According to MACE-MPA-0 (machine-learned potential), PtAl6Si2 in P-62m has a shear modulus (Hill average) of 22.22 GPa, a Young's modulus (Hill average) of 62.01 GPa, an elastic constant C11 of 138.8 GPa, an elastic constant C12 of 94.68 GPa, an elastic constant C13 of 74.93 GPa and an elastic constant C33 of 127.2 GPa.

At the rSCAN level, BaInAs in P3m1 shows a volume of 33.1 Å³ per atom.